Computed values

| compound | system | method | result |
|---|---|---|---|
| gaseous Au(PH3)⁺ | singlet, cation of: (phosphine)gold | ωB97X-D3(BJ) | q$_{Hirshfeld}$(Au) 0.49 e; Hirshfeld (stockholder) charge on the phosphane ligand 0.51 e |
| gaseous Au(CO) | name: carbonylgold | ωB97X-D3(BJ) | q$_{Hirshfeld}$(Au) 0.01 e; q$_{Hirshfeld}$(CO) -0.01 e; Hirshfeld spin population ρ$_{spin}$(Au) 0.79; unpaired spin population on the carbon monoxide ligand from Hirshfeld analysis 0.21 |